First-principles data

- InGaSe2 (indium gallium selenide) [P-3m1, no. 164], substitutional iron on the gallium site, doped with 12.5% iron and biaxially strained by -1.2% in the (0001) plane: r2SCAN+rVV10 computed HOMO-LUMO energy gap ΔE_HL 0.064 eV
- BiSbSeTe2 [R3m, no. 160], substitutional germanium on the antimony site, Ge doping level: 14.3%: PBE+D3 computed HOMO-LUMO energy gap ΔE_HL 0.000 eV
- LiCuAl10O16 (lithium copper aluminum oxide) [P2/m, no. 10]: r2SCANh computed HOMO-LUMO energy gap ΔE_HL 2.122 eV
- Mo2W2SSe7 [P3m1, no. 156], substitutional bismuth on the tungsten site (site 2 of 2), sublattice concentration 1/6: GFN1-xTB (tight binding) computed HOMO-LUMO energy gap ΔE_HL 0.000 eV